First-principles data

When rhombohedral Ca<sub>3</sub>MgSc<sub>3</sub>Se<sub>8</sub> (R-3m, #166) is calculated with r²SCAN, the Sc 3d electron count per atom (filled states) is 1.7, the Se 4p electron count per atom (filled states) is 5.1 and the barycentre of the filled part of the Se 4p band referenced to the Fermi energy is -3.93 eV. We ran r²SCAN on LaTiO2N (P1) and found that its La 5d electron count per atom (filled states) is 1.2, its mean energy of the filled lanthanum 5d states measured from the valence band edge is -3.80 eV, its La 4f electron count per atom (filled states) is 0.2, its mean energy of the filled lanthanum 4f states measured from the valence band edge is -2.68 eV, its Ti 3d electron count per atom (filled states) is 2.0 and its mean energy of the filled titanium 3d states measured from the valence band edge is -4.09 eV.